Calculated properties

| Crystal | Space group | Method | Mean electron mass [electron masses] |
|---|---|---|---|
| Ca$_2$SeF$_2$ | I4/mmm, no. 139 | GLLB-SC | 1.27 |